Simulation summary

r2SCAN+rVV10 run on NF3 adsorbed at the bare (100) facet of TiN, coverage 0.86 per nm², reacted: split into N (on N and Ti) and 3 × F (on Ti), 3 F-N bonds opened (remark: this method missed its lab check; other products may be lower) finished: adsorption energy of the reacted state relative to the gas-phase molecule (negative if exothermic) = -10.68 eV
rev-vdW-DF2//r2SCAN+rVV10 run on HBr adsorbed on GaN(0001), with NH2 on three in four of the top Ga atoms and NH3 on the rest, coverage 0.95 per nm², reacted: split into Br (unbound) and H (on N), 1 Br-H bond opened (remark: not checked against measurements; the slab has an unscreened polarization field) finished: adsorption energy of the reacted state relative to the gas-phase molecule (negative if exothermic) = -1.20 eV
r2SCAN+rVV10 run on bare Mo(110) with adsorbed Ru(acac)3, coverage 0.65 per nm², reacted: split into RuC10H14O4 (on Mo) and C5H7O2 (on Mo), 2 Ru-O bonds opened (remark: this method missed its lab check; other products may be lower) finished: adsorption energy of the reacted state relative to the gas-phase molecule (negative if exothermic) = -7.21 eV
ωB97M-V//r2SCAN+rVV10 run on acetic acid adsorbed on Si(100)-(2×1), with one NH2 and one H on each dimer, and every NH2 on the same side of the row, coverage 0.85 per nm², reacted: 1 of its O on 1 Si, 1 of its C on 1 Si, inserted into a surface bond, and in the surface 1 Si-Si bond opened (remark: not checked against measurements; other products may be lower) finished: adsorption energy of the reacted state relative to the gas-phase molecule (negative if exothermic) = -1.17 eV
RPBE-D3//r2SCAN+rVV10 run on BF3 adsorbed on dehydrated a-SiO2 with strained, exposed Si sites and a free OH density of 1.4 nm⁻², coverage 0.69 per nm², reacted: split into BF2 (on O) and F (on Si), 1 B-F bond opened (remark: the same calculation in r2SCAN+rVV10 missed its lab check; one small patch, and a learned potential made the glass; the surface is metastable, as it has a lower form; other products may be lower) finished: adsorption energy of the reacted state relative to the gas-phase molecule (negative if exothermic) = -2.88 eV
r2SCAN+rVV10 run on HCl adsorbed at the bare (110) facet of GaP, coverage 0.80 per nm², reacted: split into Cl (on Ga) and H (on P), 1 Cl-H bond opened (remark: this method missed its lab check; other products may be lower) finished: adsorption energy of the reacted state relative to the gas-phase molecule (negative if exothermic) = -1.40 eV
ωB97M-V//r2SCAN+rVV10 run on H2O2 bound to hydroxylated bixbyite-phase Y2O3(111), areal density of bridging OH 3.1/nm², coverage 0.52 per nm², reacted: split into O2H (on Y) and H (on O), 1 O-H bond opened (remark: not checked against measurements; other products may be lower) finished: adsorption energy of the reacted state relative to the gas-phase molecule (negative if exothermic) = -2.24 eV
rev-vdW-DF2 run on Sn(NMe2)4 adsorbed on Ru(0001), with a quarter layer of O in hcp hollows (2×2), coverage 0.99 per nm², reacted: split into SnC6H18N3 (on Ru) and C2H6N (on Ru), 1 Sn-N bond opened (remark: not checked against measurements; other products may be lower) finished: adsorption energy of the reacted state relative to the gas-phase molecule (negative if exothermic) = -3.48 eV
rev-vdW-DF2 run on SiH2(NEt2)2 adsorbed on bare Co(0001), coverage 0.68 per nm², reacted: split into SiC8H21N2 (on Co) and H (on Co), 1 Si-H bond opened (remark: the same calculation in r2SCAN+rVV10 missed its lab check; other products may be lower) finished: adsorption energy of the reacted state relative to the gas-phase molecule (negative if exothermic) = -2.86 eV
r2SCAN+rVV10 run on hexafluoroacetylacetone (enol) adsorbed on AlN(0001), with NH2 on three in four of the top Al atoms and NH3 on the rest, coverage 1.00 per nm², reacted: split into C5HO2F6 (unbound) and H (on N), 1 O-H bond opened (remark: not checked against measurements; the slab has an unscreened polarization field; other products may be lower) finished: adsorption energy of the reacted state relative to the gas-phase molecule (negative if exothermic) = -1.40 eV
vdW-DF2 run on SOCl2/Ir(111), clean surface, coverage 0.98 per nm², reacted: split into SO (on Ir) and 2 × Cl (on Ir), 2 S-Cl bonds opened (remark: the same calculation in r2SCAN+rVV10 missed its lab check) finished: adsorption energy of the reacted state relative to the gas-phase molecule (negative if exothermic) = -3.24 eV
rev-vdW-DF2//r2SCAN+rVV10 run on AlMe2Cl adsorbed on fluorinated wurtzite ZnO(10-10), with 11.9 F per nm², coverage 0.75 per nm², reacted: split into AlC2H6 (on F, O and Zn) and Cl (on Zn), 1 Al-Cl bond opened (remark: not checked against measurements; counts from the monomer, though the vapour can be largely dimers; the surface is metastable, as it has a lower form; other products may be lower) finished: adsorption energy of the reacted state relative to the gas-phase molecule (negative if exothermic) = -1.73 eV
RPBE-D3//r2SCAN+rVV10 run on SiCl4 adsorbed on bare diamond(100), with symmetric dimers (2×1), coverage 0.99 per nm², reacted: split into SiCl3 (on C) and Cl (on C), 1 Si-Cl bond opened (remark: the same calculation in r2SCAN+rVV10 missed its lab check; other products may be lower) finished: adsorption energy of the reacted state relative to the gas-phase molecule (negative if exothermic) = -1.65 eV
rev-vdW-DF2//r2SCAN+rVV10 run on Si2H6 adsorbed on the bare a-InGaZnO4 surface (a = amorphous), coverage 0.86 per nm², reacted: split into SiOH3 (with O from the surface, unbound) and SiH3 (on O), 1 Si-Si bond opened (remark: not checked against measurements; one small patch, and a learned potential made the glass; other products may be lower) finished: adsorption energy of the reacted state relative to the gas-phase molecule (negative if exothermic) = -2.54 eV
r2SCAN+rVV10 run on trisilylamine adsorbed on bare Rh(111), coverage 1.01 per nm², reacted: split into Si3NH3 (on Rh) and 6 × H (on Rh), 6 Si-H bonds opened (remark: this method missed its lab check) finished: adsorption energy of the reacted state relative to the gas-phase molecule (negative if exothermic) = -8.31 eV
r2SCAN+rVV10 run on HBr adsorption on chlorinated rutile-phase TiO2(110) (2.6 Cl_t and 2.6 Cl_br per nm²), coverage 0.87 per nm², reacted: split into Br (on Ti) and H (on O), 1 Br-H bond opened (remark: not checked against measurements; depends on the slab's thickness; other products may be lower) finished: adsorption energy of the reacted state relative to the gas-phase molecule (negative if exothermic) = -1.16 eV